Simulation summary

NaLiS2 (space group P3m1, #156), -1.5% (0001) biaxial strain | WC | direction-averaged hole mass mh (harmonic mean) 1.376 mₑ
AsI3 (space group R-3, #148), +2% strain along the [1-100] axis, no transverse cell relaxation | LAK | direction-averaged hole mass mh (harmonic mean) 1.867 mₑ
BiSbTe3 (space group Pmc21), +0.8% biaxial strain in the (001) plane | PBE+D3(BJ) | direction-averaged hole mass mh (harmonic mean) 0.165 mₑ | strain energy 0.753 meV atom⁻¹ | average of the two in-plane principal stresses (tension taken as positive) 0.482 GPa; vs measured: BiSbTe3 (R-3m): hole mass 0.14 m_e (single crystal, cyclotron mass, p-type metallic sample, Shubnikov-de Haas oscillations)
Sr2ZrTiO6 (space group Pmm2, #25), at a pressure of 6 GPa | SCAN (remark: doubtful) | direction-averaged hole mass mh (harmonic mean) 1.373 mₑ
ZnGe3O7 (space group C2, #5) | DFT (PBEsol) | direction-averaged hole mass mh (harmonic mean) 1.562 mₑ
BaSrHf2O6 (space group Pmm2, #25), +3% (100) biaxial strain | DFT (PBE) (remark: doubtful) | direction-averaged hole mass mh (harmonic mean) 1.712 mₑ
LiNbO3 (space group C2/m, #12), +1% strain along the [010] axis, no transverse cell relaxation | DFT-LDA | direction-averaged hole mass mh (harmonic mean) 1.488 mₑ
Ga2TeSe (space group P-3m1, #164) | PBE+D3(BJ) (remark: doubtful: the gap is so narrow that the bands may be inverted) | direction-averaged hole mass mh (harmonic mean) 0.107 mₑ